Formula & Space group & System & Functional & avg. NN distance rNN [angstrom] & ⟨d⟩ from the Pb site to its 4 NNs [angstrom] \\
\hline
PbTe (lead telluride) & F4̄3m, cubic & using the HgTe cell parameters & GGA-PBEsol & 2.820 & 2.820 \\